Computed values

Within rMS-RPBEl, substitutional W in Pd (Fm-3m, no. 225) (substituted fraction x = 1/27) is found to have a ΔE_sub of -1.4 eV.
Within BLYP, Co substituting for Ni (14-fold site) in Ni2Ge (P63/mmc) (1 in 24) (remark: doubtful: it includes the strain energy of another functional's geometry) is found to have a ΔE_sub of 0.3 eV.
Within DFT-r2SCAN, Cl incorporated on the C sublattice in C1 In2 Ni6 (P4/mmm, no. 123) (substituted fraction x = 1/4) is found to have a ΔE_sub of 1.5 eV.
Ag incorporated on the Pd sublattice (next to 6 Pd, 1 Pt and 5 Sb) in Pd3 Pt1 Sb1 (C2/m, no. 12) (substituted fraction x = 1/18) was studied in DFT-r2SCAN, where its ΔE_sub equals 0.7 eV.
B incorporated on the Ge sublattice in Ag2 Ge1 S3 (Cmc2_1, no. 36) (substituted fraction x = 1/6) was studied in DFT-r2SCAN, where its ΔE_sub equals 0.6 eV.
Within r2SCAN+rVV10, Br substituting for O (site 4 of 5) in LiHFeAsO5 (P-1) (1 in 20) (remark: not the ground state; doubtful: it includes the strain energy of another functional's geometry) is found to have a ΔE_sub of 3.0 eV.
Within DFT-PBEsol, S incorporated on the P sublattice (site 3 of 4) in Al3 As3 In4 P4 (Cm, no. 8) (substituted fraction x = 1/12) (remark: doubtful) is found to have a ΔE_sub of 0.1 eV.
Bi incorporated on the Ge sublattice in ordered Si0.5Ge0.25Sn0.25 (P-3m1, no. 164) (substituted fraction x = 1/8) was studied in vdW-DF3-opt1 (remark: doubtful: it includes the strain energy of another functional's geometry), where its ΔE_sub equals 1.1 eV.
Bi incorporated on the Sb sublattice (8-fold site) in Al1 Nb2 Sb3 (P-4m2, no. 115) (substituted fraction x = 1/24) was studied in AM05 (remark: doubtful: it includes the strain energy of another functional's geometry), where its ΔE_sub equals 1.2 eV.
Within optB86b-vdW, Li incorporated on the Mg sublattice (next to 1 Ca and 11 Mg) in Ca1 Mg8 (I4/mmm, no. 139) (substituted fraction x = 1/24) (remark: doubtful: it includes the strain energy of another functional's geometry) is found to have a ΔE_sub of 0.0 eV.
Within DFT-HSE06, Ca incorporated on the Sr sublattice in Ba1 O6 Sc2 Sr2 (I4/mmm, no. 139) (substituted fraction x = 1/6) (remark: doubtful: it includes the strain energy of another functional's geometry) is found to have a ΔE_sub of 0.2 eV.
As incorporated on the Se sublattice (next to 3 Bi) in Ba2 Bi2 Se5 (P-3m1, no. 164) (substituted fraction x = 1/20) was studied in SCAN (remark: doubtful: it includes the strain energy of another functional's geometry), where its ΔE_sub equals 1.6 eV.
Within DFT-PBEsol, Bi substituting for Sb in CdInSbTe (R3m) (1 in 7) is found to have a ΔE_sub of 0.3 eV.
Within MS-B86bl, Cd incorporated on the Na sublattice in Cs1 Na1 Se1 (P4/nmm, no. 129) (substituted fraction x = 1/8) (remark: doubtful: it includes the strain energy of another functional's geometry) is found to have a ΔE_sub of 2.0 eV.
Within DFT-HSE06, Mn incorporated on the Cd sublattice (site 1 of 2) in ordered Mg0.25Cd0.75Te (Pmm2, no. 25) (substituted fraction x = 1/12) is found to have a ΔE_sub of -0.3 eV.
Ga incorporated on the Si sublattice (next to 5 Ni, 2 Pd and 2 Pt) in Ni5 Pd2 Pt1 Si4 (Pm, no. 6) (substituted fraction x = 1/8) was studied in optB86b-vdW (remark: doubtful: it includes the strain energy of another functional's geometry), where its ΔE_sub equals 0.2 eV.
Cd incorporated on the Cu sublattice (next to 4 Cu, 2 Fe and 8 Hf) in Cu3 Fe1 Hf4 (Pmmm, no. 47) (substituted fraction x = 1/12) was studied in DFT-HSE06 (remark: doubtful: the cells may differ in a second way, such as a distortion that only some of them made, so their differences needn't come from the stated change), where its ΔE_sub equals 0.6 eV.
Within DFT-HSE06, La incorporated on the Ca sublattice in Ca2 P3 Rh7 Sc1 (I-4m2, no. 119) (substituted fraction x = 1/4) is found to have a ΔE_sub of -1.0 eV.
Vanadium incorporated on the Mn sublattice in Co3 Fe1 Mn1 Ni3 (Pmmm, no. 47) (substituted fraction x = 1/4) was studied in MACE-MPA-0 (machine-learned potential), where its ΔE_sub equals -0.6 eV.
Within r2SCAN+SOC, Tl substituting for Al in TiNi2Al (P63/mmc) (1 in 8) is found to have a ΔE_sub of 2.1 eV.
Within DFT-HSE06, Ag incorporated on the Ni sublattice in Al3 Ni2 Rh1 (P4/mmm, no. 123) (substituted fraction x = 1/8) is found to have a ΔE_sub of 1.7 eV.
Si incorporated on the Ga sublattice in Au3 Ga1 Mg4 (P4/mmm, no. 123) (substituted fraction x = 1/4) was studied in DFT-r2SCAN (remark: doubtful), where its ΔE_sub equals 0.8 eV.
Within DFT-HSE06, Co substituting for Pt in Mg2LaPt2 (I4/mmm) (1 in 10) is found to have a ΔE_sub of 3.6 eV.
Within DFT-HSE06, Ru incorporated on the Sc sublattice in wolframite-type ScNbO4 (substituted fraction x = 1/4) is found to have a ΔE_sub of 7.6 eV.